Calculated properties

According to PBE0-D3(BJ)/SMD//B3LYP-D4, In-N bond breaking by acid hydrolysis (H₃O⁺, aqueous) in the In(OH)F(H₂O)-NHIn(OH)₂(H₂O) cluster model of InN (extra explicit H2O: 3, etchant: 1 mol/L, reaction type: hydrolysis) (remark: this method missed its lab check; the metal has fewer neighbors than in many solids, so may react far more easily than its film; the metal may hold too few waters; ωB97M-V's barriers on metals are below measured ones; forms with a further bridge, which can be much lower, were left out) has a Gibbs energy barrier at 25 °C (largest rise from the reactants or any minimum reached first) of 68.6 kJ/mol and a log10 of the Eyring rate per bond in s⁻¹ (25 °C, 1 mol/L of etchant) of 0.8. According to rev-vdW-DF2, HfI₄ on O-capped TiN(111), one full O layer on the next layer's N sites (coverage 1.08 per nm², reacted: split into HfI3 (on O and Ti) and I (on Ti), 1 Hf-I bond opened) (remark: not checked against measurements; an idealized termination; other products may be lower) has a reactive adsorption energy from the gas (negative if exothermic) of -1.51 eV. According to r²SCAN-D4//ωB97X-D3(BJ), gaseous SiHClBr2 (name: dibromochlorosilane) has an adiabatic ionization energy of 10.20 eV. According to DFT-PBEsol, rutile-phase TiO₂ with 4 substitutional Ge on the Ti sublattice per 8-formula-unit supercell (Cm (No. 8), one SQS, σij = 0, ideal rutile frame with a ≤ b) (remark: not checked against measurements) has a lattice constant a of 4.515 Å, a lattice constant b of 4.515 Å, a lattice constant c of 2.918 Å, a volume per formula unit of 29.74 Å³ and a largest deviation of a cell angle from 90° of 0.2 degrees.